{"formula": "BaSm2PtO5", "sg": "#127", "xc": "r2SCAN", "barium 5p occupation number per atom": 5.9, "mean energy of the filled barium 5p states measured from the valence band edge [eV]": -11.98, "samarium 5d occupation number per atom": 1.3, "mean energy of the filled samarium 5d states measured from the valence band edge [eV]": -3.38, "platinum 5d occupation number per atom": 8.3, "mean energy of the filled platinum 5d states measured from the valence band edge [eV]": -2.54}
{"formula": "Sr2PdPt3Al4", "sg": "#115", "xc": "r2SCAN", "density of states at the Fermi energy including spin-orbit interaction [per eV per atom]": 0.45}
{"formula": "Cs2KIrO6", "sg": "#225", "xc": "r²SCAN shifted to the HSE06 gap", "direct contribution to the absorption coefficient at 589 nm [per μm]": 13, "ideal solar cell efficiency for a 0.5 μm thick absorber with direct absorption only [%]": 24.0}
{"formula": "AgMn3O8", "sg": "C2/m", "xc": "HSE06", "calculated band gap Eg [eV]": 0.90}
{"formula": "CsCo2P2", "sg": "#139", "xc": "r2SCAN", "E_form [eV/atom]": -0.57}
{"formula": "SrAgSn", "sg": "#44", "xc": "r2SCAN", "stiffness coefficient c11 [GPa]": 108, "stiffness coefficient c12 [GPa]": 24.3, "stiffness coefficient c13 [GPa]": 33.5, "stiffness coefficient c22 [GPa]": 61.4, "stiffness coefficient c23 [GPa]": 26.5, "stiffness coefficient c33 [GPa]": 97.4}
{"formula": "K2TlSeS", "sg": "#11", "xc": "r²SCAN+rVV10", "ε″ (interband, 0.5 eV)": 0.30, "ε″ (interband, 0.75 eV)": 0.00, "ε″ (interband, 1 eV)": 0.00, "ε″ (interband, 1.25 eV)": 0.00, "ε″ (interband, 1.5 eV)": 0.08, "ε″ (interband, 2 eV)": 0.70}
{"formula": "La2YSb3", "sg": "Immm", "xc": "r²SCAN+rVV10", "lanthanum 5d occupation number per atom": 2.0, "lanthanum 4f occupation number per atom": 0.2, "occupied La 4f band center relative to the Fermi level [eV]": -1.26, "yttrium 4d occupation number per atom": 1.9, "antimony 5s occupation number per atom": 1.5, "occupied Sb 5s band center relative to the Fermi level [eV]": -8.64}
{"formula": "Mg2Cd3TeS4", "sg": "#119", "xc": "r²SCAN+rVV10", "atomic volume [Å³ per atom]": 25.6}
{"formula": "Rb2CuNiO4", "sg": "Fdd2", "xc": "r²SCAN+U", "maximum spin moment within an atomic sphere [μ_B]": 0.87, "total energy of the lowest non-AM ordering minus that of the lowest AM ordering [meV per magnetic atom]": -1.2}
{"formula": "TlGaTeO6", "sg": "P-31c", "xc": "r2SCAN", "⟨V_Bader⟩(Tl) [Å³]": 15.6, "⟨V_Bader⟩(Ga) [Å³]": 6.9, "⟨V_Bader⟩(Te) [Å³]": 8.5, "⟨V_Bader⟩(O) [Å³]": 12.9}
{"formula": "Rb2Rh2NpS6", "sg": "#12", "xc": "r2SCAN", "closest Rh–S contact distance [Å]": 2.41, "closest Np–S contact distance [Å]": 2.68, "closest Rb–S contact distance [Å]": 3.25}